(11-20)-oriented rhombohedral Ir2PdNi surface [R-3m], 8.1-Å-thick slab | GGA-PBEsol | work function 4.94 eV
(010)-oriented monoclinic InAl3AsSb3 surface [Cm], 10.8-Å-thick slab | HSE | ionization potential 5.25 eV
CaPuO4 [R-3m], (11-20) surface, 7.7 Å film | HSE | ionization potential 5.40 eV
hexagonal LaGa3 [P63/mmc], neutral La vacancy defect (VLa), 24-site supercell | DFT-LDA | density of states within about 0.4 eV of the Fermi level 0.442 states/eV per atom